Calculated properties

r2SCAN on HSE06 geometries predicts that Zr replacing Hf paired with Ti replacing Hf in hafnia [Pca21] (charge -2, spin 1, about C1 symmetry, nucleus: O with 1 Zr at 2.04 Å and 2 Hf at 2.10 to 2.14 Å, 3.56 Å from the atom with the most spin) (remark: the electron may be partly the host's own; in a test radical the isotropic part was over 25% off the all-electron value) has a ¹⁷O A_iso of -3.43 MHz and an anisotropic ¹⁷O hyperfine coupling constant b (A∥ = a + 2b) of -0.74 MHz.

r2SCAN ΔSCF on r2SCAN+rVV10 geometries gives a surface Si atom (bonded to 3 N and H; 0.3 Å below the adsorbate-free surface's top heavy atom) beside intact adsorbed Si2H6 on bare (0001) β-Si3N4 (at a coverage of 0.67/nm²) (remark: its lab check passed, but had no case like this; the surface is metastable, as it has a lower form; at best metastable, as a reacted form is lower) a BE(Si 2p3/2) relative to E_vac of the surface prior to adsorption (single-line experimental calibration) of 106.95 eV, a XPS chemical shift of Si 2p3/2 from the substrate component of 0.14 eV, a ΔBE_initial(Si 2p3/2) vs. substrate peak of 0.24 eV and a ΔBE_final(Si 2p3/2) vs. substrate peak of -0.10 eV.

a mean-field microkinetic model on r2SCAN+rVV10//rev-vdW-DF2 (worse than guessing on published processes) gives thermal ALD of Pt on Pt(111) using Pt(CH3)2(COD) followed by O2 (doses: 10 Pa for 2 s then 100 Pa for 10 s, with 5 s purges, cod: 1,5-cyclooctadiene) (remark: this model missed its lab check; the precursor already loosens a ligand as it lands; the model has no sink for the precursor's carbon, so any that stays limits growth) a T_low of the atomic layer deposition window, scanned from 50 to 400 °C of 350 °C.

binary-encounter-Bethe (BEB) theory on G0W0 levels//ωB97X-D3(BJ) predicts that gaseous Nb(OH) (name: hydroxoniobium) (remark: not checked against measurements) has a peak value of the total electron ionisation cross-section Q_ion of 9.32 Å² and an electron energy at the ionization cross section maximum of 62 eV.

r2SCAN+rVV10 predicts that monolayer MgBr2 sliding on monolayer HfSe2 from the antiparallel AbC AcB to the antiparallel AbC BaC configuration (registry given bottom first, anions in caps, strained to a shared lattice constant a) (remark: not checked against measurements) has an a of 3.774 Å, an isotropic in-plane strain imposed on the HfSe2 layer of 0.68 %, an isotropic in-plane strain imposed on the MgBr2 layer of -1.23 %, a change in the electrostatic potential rise from the vacuum below to the vacuum above of -36.1 mV, a switchable 2D polarisation (half the magnitude of the change in vertical dipole per unit area) of 0.160 pC/m and an Eb in AbC AcB stacking of 13.57 meV/Å².

HSE06 on r2SCAN geometries gives an O atom (bonded to 2 In and 1 Ga; 2.67 Å from the defect) at interstitial H (charge -1; as H on metal; nearest metals Ga at 1.6 Å, In at 1.9 Å, Ga at 2.9 Å, Ga at 3.3 Å and In at 3.6 Å) in amorphous In-Ga oxide (In:Ga = 1:2) (remark: such values missed their lab check; a learned potential made the glass; usually not the lowest form at this charge) a nuclear quadrupole coupling constant C_Q of ¹⁷O of 4.69 MHz.

r2SCAN+rVV10 gives interstitial Si in ordered Mg0.75Cd0.25Te [P-43m] (chemically ordered alloy) a QTAIM charge of the Si atom with the defect in the +2 charge state of 0.35 e, a QTAIM charge of the Si atom with the defect in the +1 charge state of 0.13 e, a QTAIM charge of the Si atom with the defect in the 0 charge state of -0.01 e, a QTAIM charge of the Si atom with the defect in the -1 charge state of -0.53 e and a QTAIM charge of the Si atom with the defect in the -2 charge state of -0.94 e.

r2SCAN on HSE06 geometries gives Mn replacing Ga paired with As replacing N in gallium nitride (charge 0, spin 2, about C3v symmetry, nucleus: Ga with 3 N at 1.93 to 1.94 Å and 1 As at 2.30 Å, 3.86 Å from the atom with the most spin, mean of 3 alike) a ⁶⁹Ga quadrupolar coupling constant CQ of 7.62 MHz and a N↑ − N↓ in the atom's Voronoi cell of 0.006 electrons.

HISS predicts that an O3≡Si• dangling bond near the SiO2/Si0.75Ge0.25(001) interface, with the Si0.75Ge0.25 pseudomorphically strained to Si (3.6 Å into the amorphous SiO2 from interface 2, total charge 0, reaction: Si-H + H2S → Si-SH + H2) (remark: one path at one site in one model; not checked against measurements) has an E_rel of the initial state (ref. charge-neutral passivated site alone and free H2S) of 0.24 eV and a TS energy vs. isolated neutral passivated site + H2S(g) of 2.27 eV.

r2SCAN predicts that interstitial Ge in amorphous Si2N2O (in charge state +1, EF = (E_VBM + E_CBM)/2, averaged over the most favourable site per cell) (remark: not checked against measurements; a learned potential made the glass; the guest binds to a flaw of the glass in some cells) has an E_sol vs. bulk Ge of 2.66 eV and a solution energy relative to a free germanium atom of -1.22 eV.

PBEsol predicts that tetragonal (P42/nmc) ZrO2 with Ga on 3.12% of the cation sites and V on 3.12% of the cation sites (stress-free, one quasi-random Zr30GaVO64 cell) (remark: not checked against measurements) has a tr(ε∞)/3 of 5.61.

rev-vdW-DF2 predicts that SiH2Cl on the CH3-modified TaSi2(10-12) slab (silicon termination, initial CH3 surface density 7.9 per nm²) (surface cell area 1.53 nm²) (remark: the surface itself rearranges; the layer has a lower arrangement that the search missed) has a sum of net atomic Bader charges over the adsorbate of -0.87 e, a work function shift upon adsorption of 0.15 eV and an ω_max of the adsorbate (harmonic) of 1763 1/cm.

r2SCAN on HSE06 geometries gives Fe replacing Ga paired with C replacing O in monoclinic gallium(III) oxide (charge +1, spin 2, on the Ga site with 6 O at a mean 2.00 Å and the O site with 3 Ga at a mean 1.87 Å, about Cs symmetry, nucleus: Fe with 5 O at 1.93 to 2.10 Å and 1 C at 2.09 Å, part of the defect and with the most spin) (remark: may be spin-contaminated) a N↑ − N↓ in the atom's Voronoi cell of 3.813 electrons.

r2SCAN gives an O atom (bonded to 2 In and 1 Ga; 2.95 Å from the defect) at an O vacancy (charge 0; the missing O was bonded to 2 In and 2 Ga; nearest metals In at 1.7 Å, Ga at 1.7 Å, In at 2.1 Å, Ga at 2.9 Å and Ga at 3.6 Å) in non-crystalline In-Ga oxide of metal composition In:Ga = 2:1 (remark: such values missed their lab check; a learned potential made the glass; includes a lasting rearrangement of the glass) a nuclear quadrupole coupling constant C_Q of ¹⁷O of 5.11 MHz and an electric-field-gradient (EFG) asymmetry η of 0.07.

r2SCAN gives an O atom (neighbours In at 2.02 Å (which has 4 O), In at 2.08 Å (5 O), In at 2.32 Å (6 O), In at 2.44 Å (6 O); 2.48 Å from the defect) at an O vacancy (charge +2; the missing O was bonded to 3 In; nearest metals In at 2.3 Å, In at 2.3 Å, In at 2.4 Å, Zn at 3.1 Å and In at 3.6 Å) in non-crystalline In-Zn oxide of metal composition In:Zn = 2:1 (remark: such values missed their lab check; a learned potential made the glass) a nuclear quadrupole coupling constant C_Q of ¹⁷O of -2.60 MHz and an electric-field-gradient (EFG) asymmetry η of 0.73.

r2SCAN gives an additional Co atom in BPSG containing three B and two P atoms for every 14 Si atoms (defect charge -1, energetically preferred site of each cell, arithmetic mean over cells) (remark: this method missed its lab check; the glass is a bond-switching model) a dNN of Co of 1.85 Å.

r2SCAN predicts that interstitial Sn in amorphous LaAlO3 (defect charge +4, energetically preferred site of each cell, arithmetic mean over cells) (remark: this method missed its lab check; a learned potential made the glass) has a dNN of Sn of 1.99 Å.

HSE06 gives Sc on Al's site next to a vacancy of Al in wurtzite AlN [P63mc] (in its lowest form at each charge) (remark: not checked against measurements) a defect relaxation volume in charge state -2 at EF = E_VBM of 11.3 Å3, a relaxation volume ΔV_rel of the -2 charge state, Fermi energy at the conduction band edge of -2.7 Å3, a formation energy shift per percent of tensile biaxial (001) strain, q = -2, at EF = EV of -580 meV/%, a strain derivative of the defect formation energy for uniaxial stress along [100] (tensile strain positive), charge state -2, EF at the VBM, minimum over defect orientations of -215 meV/% and a max. dE_f/dε over orientations (uniaxial stress ∥ [100], tensile ε > 0, q = -2, EF = E_VBM) of -195 meV/%.

RPBE//r2SCAN+rVV10 gives a neutral S atom on Si's site in clean Si(001) (2×1) with two atomic layers of Ge on top (2.36 nm² surface cell) (remark: r2SCAN+rVV10 missed its lab check; includes a rearrangement of the surface; may include the trapping of the dopant's carrier; the dopant has lost some of that site's bonds) an energy change on moving the atom from the ninth to the sixth layer of -0.06 eV.

r2SCAN+rVV10 predicts that Zn-Sn codoped zincblende AlN with 8.33% and 8.33% of the cations replaced, respectively (fully relaxed Al40Zn4Sn4N48 supercell, one special quasi-random structure) has a mean Al charge state from Bader partitioning, positive for electron loss of 2.49 e, a mean Sn charge state from Bader partitioning, positive for electron loss of 2.00 e, a mean Zn charge state from Bader partitioning, positive for electron loss of 1.07 e and a mean N charge state from Bader partitioning, positive for electron loss of -2.33 e.

TASK gives O on N's site with added H near the interface of Al2SiO5 on GaN(0001) (4.1 Å into the GaN from interface 1, the Ga face, (0001), of GaN against Al2SiO5) (remark: one site in one model; a metastable level in HSE06; the same calculation in HSE06 missed its lab check) a Fermi level position above the GaN VBM where the stable charge state changes between +1 and 0 of 0.65 eV.

r2SCAN on r2SCAN+rVV10 geometries predicts that the reaction P-O + HBr → P-Br + H-O of one molecule with one P-O bond in borophosphosilicate glass with a 3:2:14 molar ratio of boron to phosphorus to silicon (model composition Si28B6P4O75) (for cleavage of one typical P–O bond of length 1.58 Å, P center bound to 4 O, departing O bound to 1 B and 1 P, P–O–B angle 140°) (remark: the same calculation in r2SCAN+rVV10 missed its lab check on reaction energies; the glass is a bond-switching model; other bonds change too) has an overall reaction energy from the free gas molecule and guest-free glass to the product (negative if downhill) of 0.87 eV.

ωB97X-D3(BJ) predicts that the transition state of the gas-phase protolysis Hf(N(CH3)2)4 + CH3CH(CH3)OH → Hf(CH3CH(CH3)O)(N(CH3)2)3 + HN(CH3)2 (singlet-state reaction) has a modulus of the imaginary frequency ω‡ of 342 1/cm and an overall charge on the first reactant's atoms by Hirshfeld (stockholder) partitioning of -0.06 e.

binary-encounter-Bethe (BEB) theory on G0W0 levels//ωB97X-D3(BJ) predicts that gaseous BH2(SMe) (name: (methanethiolato)borane) (remark: not checked against measurements) has a total electron ionization cross section at 12 eV of 0.368 Å², a total electron ionization cross section at 15 eV of 1.48 Å², a total electron ionization cross section at 20 eV of 3.83 Å², a total electron ionization cross section at 30 eV of 7.07 Å², a total electron ionization cross section at 50 eV of 9.38 Å² and a total electron ionization cross section at 70 eV of 9.67 Å².

RPBE//rev-vdW-DF2 gives the reaction RhCl3* → RhCl2* + Cl* on Si-terminated MnP-type RhSi(011) (axes b < a < c) precovered with 7.6 Cl per nm² (surface cell area 1.58 nm²) (remark: the layer rearranges into a higher form than its reference, and a lower one may exist; an adsorbed state may be short-lived; the reactant is unbound in this method, so this means little) a forward barrier Ea,fwd, referenced to the adsorbed reactant of 0.25 eV.

TASK predicts that an N vacancy near the interface of pseudomorphic Al0.5Ga0.5N on GaN(0001) (4.2 Å into the GaN from interface 1, the Ga face, (0001), of GaN against Al0.5Ga0.5N, at a site bonded to 4 Ga) (remark: one site in one model; one charge is only metastable; the same calculation in HSE06 missed its lab check) has a Fermi level position above the GaN VBM where the stable charge state changes between +3 and +1 of -0.03 eV and a Fermi level position above the GaN VBM where the stable charge state changes between +2 and +1 of -0.12 eV.

G0W0@ωB97X-D3(BJ)//ωB97X-D3(BJ) gives gaseous Ru(CO)3(py) (name: tricarbonyl(pyridine)ruthenium) (remark: not checked against measurements) an ionisation energy of occupied level 7, counted from the highest, degenerate levels grouped of 13.7 eV, an ionisation energy of occupied level 8, counted from the highest, degenerate levels grouped of 13.8 eV, an ionisation energy of occupied level 9, counted from the highest, degenerate levels grouped of 14.5 eV, an ionisation energy of occupied level 10, counted from the highest, degenerate levels grouped of 14.7 eV, an ionisation energy of occupied level 11, counted from the highest, degenerate levels grouped of 15.0 eV and an ionisation energy of occupied level 12, counted from the highest, degenerate levels grouped of 15.0 eV.

B3LYP-D4/C-PCM predicts that the transition state in the aqueous cleavage of the Sn-O bond of Sn(OH)3-OSn(OH)3 (a cluster model of SnO2) by acid hydrolysis with H3O⁺ (6 further explicit waters, etchant at 1 mol/L, hydrolysis; at this point: Sn-O breaks and 2 H transfers) has a distance between the central Sn and the leaving O of 2.494 Å and a modulus of the imaginary frequency ωi of 661 1/cm.

r2SCAN-D4/SMD//B3LYP-D4 gives F⁻ cleavage of Si-C in SiF3-CF3(aq), a cluster model of a low-κ film as made or after plasma (extra explicit waters: 3, etchant: 1 M, mechanism: associative) (remark: this method missed its lab check) an overall free-energy barrier ΔG‡ (25 °C, largest climb from the reactants or any earlier minimum) of 113.5 kJ/mol and a log10 of the pseudo-first-order Eyring rate constant per bond in s⁻¹ at 25 °C and 1 mol/L etchant of -7.1.

LAK on r2SCAN geometries predicts that an O atom (bonded to 2 In and 2 Ga; 3.53 Å from the defect) at an O vacancy holding one H (charge +1; as H on metal; the missing O was bonded to 2 In and 2 Ga; nearest metals Ga at 2.1 Å, In at 2.2 Å, Ga at 2.4 Å, In at 2.9 Å and In at 3.4 Å) in non-crystalline In-Ga oxide of metal composition In:Ga = 1:1 (remark: such values missed their lab check; a learned potential made the glass; the structure isn't a minimum in HSE06) has a nuclear quadrupole coupling constant C_Q of ¹⁷O of -3.31 MHz.

PBEsol gives Ti at the coincidence interface of Rh(111) with Ti(0001) (interfacial solute density of one atom per 1.00 nm², 16:13 surface cells in coincidence at 13.9°, titanium layer strained by 1.6% and 1.6%) (remark: the same calculation in r2SCAN missed its lab check; an idealized interface, with no sites tried inside the Ti; the conductor would break within itself first) a Rice-Wang embrittlement energy per solute atom, signed negative for embrittlers and positive for cohesion enhancers, solute ending up on the Rh fracture surface of -0.39 eV.

r2SCAN + harmonic transition-state theory predicts that an additional O atom in a-Ta39Al14N47 (average over structural realizations, tunnelling omitted) (remark: not checked against measurements; a most stable site has a host atom moved to another place, and a lower one may have been missed; a lower path may have been missed; an unconverged hop may be higher; the glass itself settled at a site, which makes this unsure; for H in metallic glasses such barriers are mostly above the measured ones; a learned potential made the glass; may be off by several orders of magnitude) has a decimal logarithm of diffusivity D in m²·s⁻¹ at T = 25 °C of -51.3, a decimal logarithm of diffusivity D in m²·s⁻¹ at T = 100 °C of -42.3 and a decimal logarithm of diffusivity D in m²·s⁻¹ at T = 400 °C of -26.3.